Computed values

Li8Te3O in Pm-3m, No. 221; RPBE; volume: 19.6 Å³ per atom
Ga3BP4 in R3m; PBEsol; density: 3.986 g/cm³; mean distance to the nearest neighbour: 2.202 Å; lattice constant a: 3.688 Å; lattice constant c: 36.48 Å; mean distance from the B site to its 4 nearest neighbours: 2.147 Å
Ba4GaTaO8 in C2/m; PBEsol (remark: doubtful); electron effective mass: 1.37 electron masses
CoPt in Pm-3m; PBEsol; magnetic moment: 1.13 μB per atom; vs lab value: CoPt (L1_0, P4/mmm): saturation moment per atom = 0.95 μB (sample only partially ordered, neutron diffraction)